DFT results

Ge$_{3}$H$_{2}$O$_{7}$ (C2) by r2SCAN+rVV10 → ΔE$_{f}$ -1.7 eV atom⁻¹
Si11C13 (P63cm) by HSE06 → ΔE$_{f}$ -0.1 eV atom⁻¹